compound & system & theory & remark & result \\
\hline
Ge-H bond cleavage of cluster GeH$_2$(GeH$_3$)-H (Ge model) by OH⁻(aq) with N(CH$_3$)$_4$⁺(aq) & direct mechanism with no adduct intermediate, 3 additional explicit waters, preformed etchant complex at 1 mol/L & ωB97M-V/C-PCM//B3LYP-D4 & this method missed its lab check; in ωB97M-V/SMD it lies below a neighboring minimum, so is no barrier from that side & Gibbs energy of the second transition state relative to the separated reactants (H transfer, 25 °C) 104.2 kJ/mol \\
HF$_2$⁻-mediated aqueous cleavage, with NH$_4$⁺, of the Si-Si bond of SiH-Si at a cage corner, in a ten-atom silicon cluster model capped with H mimicking a (111) face & with 3 extra water molecules treated explicitly, 1 mol L⁻¹ preassembled etchant, via an associative pathway & r2SCAN-D4/SMD//B3LYP-D4 & this method missed its lab check; no saddle was found, so a constrained structure stands in for it & Gibbs energy of the second transition state relative to the separated reactants (Si-Si breaks, 25 °C) 122.1 kJ/mol \\
the aqueous cleavage of the Si-Br bond of Si(SiH3)3-Br (a cluster model of silicon after a halogen's etch) by NH3 & 3 further explicit waters, etchant at 1 mol/L, associative path & ωB97M-V/C-PCM//B3LYP-D4 & this method missed its lab check; no saddle was found, so a constrained structure stands in for it & Gibbs energy of the second transition state relative to the separated reactants (Si-Br breaks, 25 °C) 13.4 kJ/mol \\
the aqueous cleavage of the Si-O bond of Si-OH at a bridgehead of the cage Si(OSiH2O)3SiH (a cluster model of SiO2) by H3PO4 & 3 further explicit waters, etchant at 1 mol/L, associative path & LC-ωPBE-D3(BJ)/SMD//B3LYP-D4 & this method missed its lab check; in ωB97M-V/SMD it lies below a neighboring minimum, so is no barrier from that side & Gibbs energy of the second transition state relative to the separated reactants (H transfer, 25 °C) 53.0 kJ/mol \\
hydrolytic Si–N scission by the acid H$_3$O⁺(aq) in a SiF$_3$-N(SiH$_3$)$_2$ cluster representing silicon nitride & 6 extra explicit H2O, [etchant] = 1 M, associative pathway & r2SCAN-D4/SMD//B3LYP-D4 & this method missed its lab check; in ωB97M-V/SMD it lies below a neighboring minimum, so is no barrier from that side; probably too high, as the hydronium must stay beside the bond & Gibbs energy of the second transition state relative to the separated reactants (H transfer, 25 °C) 14.7 kJ/mol \\
rupture of the Si–Br bond of the post-halogen-etch silicon model cluster Si(SiH$_3$)$_3$–Br by HF(aq) & 3 extra explicit H2O, [etchant] = 1 M, associative pathway & r2SCAN-D4/SMD//B3LYP-D4 & this method missed its lab check; no saddle was found, so a constrained structure stands in for it & Gibbs energy of the second transition state relative to the separated reactants (Si-Br breaks, 25 °C) 4.8 kJ/mol \\
aqueous-phase B–O bond breaking in the BF$_2$-OSi(OH)$_3$ borosilicate-glass cluster model by two molecules of HF & with 3 extra water molecules treated explicitly, 1 mol L⁻¹ preassembled etchant, via an associative pathway & ωB97M-V/C-PCM//B3LYP-D4 & this method missed its lab check; in ωB97M-V/SMD it lies below a neighboring minimum, so is no barrier from that side & Gibbs energy of the second transition state relative to the separated reactants (2 H transfers, 25 °C) -13.8 kJ/mol \\
reaction of H$_3$PO$_4$ with ScF$_2$(H$_2$O)–OSc(OH)$_2$(H$_2$O) (model compound for Sc$_2$O$_3$) that cleaves the Sc–O linkage in aqueous solution & 3 additional explicit water molecules, 1 M etchant, pathway in which the metal first binds the incoming group & ωB97M-V/SMD//B3LYP-D4 & this method missed its lab check; in ωB97M-V/SMD it lies below a neighboring minimum, so is no barrier from that side; includes the metal's uptake of water; the metal may hold too few waters; forms with a further bridge, which can be much lower, were left out & Gibbs energy of the second transition state relative to the separated reactants (H transfer, 25 °C) -131.3 kJ/mol \\
aqueous-phase H$_3$PO$_4$ attack cleaving the Ti–N linkage of the Ti(OH)$_3$-NHTi(OH)$_3$ cluster representing an oxidized titanium nitride surface & 3 additional explicit water molecules, 1 M etchant, pathway in which the metal first binds the incoming group & ωB97M-V/C-PCM//B3LYP-D4 & this method missed its lab check; no saddle was found, so a constrained structure stands in for it; includes the metal's uptake of water; the metal may hold too few waters; forms with a further bridge, which can be much lower, were left out & Gibbs energy of the second transition state relative to the separated reactants (Ti-N breaks and H transfer, 25 °C) -46.5 kJ/mol \\
aqueous-phase scission of the silicon–germanium bond in Si(GeH$_3$)(SiH$_3$)(OH)-GeH$_3$ (a molecular model for SiGe) by the OH⁻ ion & 3 extra explicit H2O, [etchant] = 1 M, associative pathway & r2SCAN-D4/SMD//B3LYP-D4 & this method missed its lab check; no saddle was found, so a constrained structure stands in for it & Gibbs energy of the second transition state relative to the separated reactants (Si-Ge breaks, 25 °C) 17.1 kJ/mol \\
aqueous reaction of H$_3$PO$_4$ with Si(NH$_2$)$_2$(OH)–NHSiH$_3$ (a molecular model of silicon nitride) to cleave the Si–N linkage & 3 extra explicit H2O, [etchant] = 1 M, associative pathway & ωB97M-V/SMD//B3LYP-D4 & this method missed its lab check & Gibbs energy of the second transition state relative to the separated reactants (2 H transfers, 25 °C) -25.6 kJ/mol; Gibbs energy of the second intermediate relative to the separated reactants (adduct, 25 °C) -57.1 kJ/mol; Gibbs energy of the third transition state relative to the separated reactants (Si-O forms, 25 °C) -18.1 kJ/mol \\
aqueous-phase oxidation of AlCl₂(H₂O)-NH₂ (a model cluster for AlN) with H₂O₂ at the Al-N bond & stepwise oxidative pathway, 1 M etchant, 3 added explicit waters & ωB97M-V/C-PCM//B3LYP-D4 & this method missed its lab check; probably too high, as this functional overestimates saddles with a long O-O bond; includes the metal's uptake of water; the metal may hold too few waters & Gibbs energy of the second transition state relative to the separated reactants (N-O forms, Al-N breaks, O-O breaks and 2 H transfers, 25 °C) 153.3 kJ/mol \\
wet-etch step in which aqueous F⁻ with NH$_4$⁺ cleaves the Si-Si bond of Si(SiH$_3$)$_2$F-SiH$_3$ (cluster model of Si) & with 3 extra water molecules treated explicitly, 1 mol L⁻¹ preassembled etchant, via an associative pathway & r2SCAN-D4/SMD//B3LYP-D4 & this method missed its lab check; no saddle was found, so a constrained structure stands in for it & Gibbs energy of the second transition state relative to the separated reactants (Si-Si breaks, 25 °C) 78.1 kJ/mol \\
the aqueous cleavage of the Si-Br bond of SiH2(SiH3)-Br (a cluster model of silicon after a halogen's etch) by HF & 3 further explicit waters, etchant at 1 mol/L, associative path & LC-ωPBE-D3(BJ)/SMD//B3LYP-D4 & this method missed its lab check; no saddle was found, so a constrained structure stands in for it & Gibbs energy of the second transition state relative to the separated reactants (Si-Br breaks, 25 °C) 4.9 kJ/mol \\
aqueous-phase scission of the silicon–oxygen bond in SiF$_3$-OSiH$_3$ (a molecular model for SiO$_2$) by the H$_2$F$_3$⁻ ion & 3 extra explicit H2O, [etchant] = 1 M, associative pathway & LC-ωPBE-D3(BJ)/SMD//B3LYP-D4 & this method missed its lab check & Gibbs energy of the second transition state relative to the separated reactants (Si-F forms and 4 H transfers, 25 °C) 13.3 kJ/mol; Gibbs energy of the second intermediate relative to the separated reactants (adduct, 25 °C) -32.1 kJ/mol; Gibbs energy of the third transition state relative to the separated reactants (Si-O breaks, 25 °C) -5.8 kJ/mol \\